| crystal | space group | system | theory | result |
|---|---|---|---|---|
| cubic InAl<sub>3</sub>P<sub>4</sub> (indium aluminum phosphide) | P-43m, No. 215 | Ni<sub>i</sub>, ordered phase of the alloy | r²SCAN | distance from the Ni atom to its nearest neighbour, P (charge +2) 2.30 Å |
| cubic GaAl<sub>3</sub>P<sub>4</sub> (gallium aluminum phosphide) | P-43m, No. 215 | Ni<sub>i</sub>, ordered phase of the alloy | DD-RSH-CAM | distance from the Ni atom to its nearest neighbour, P (charge +2) 2.38 Å; distance from the Ni atom to its nearest neighbour, P (charge +1) 2.37 Å |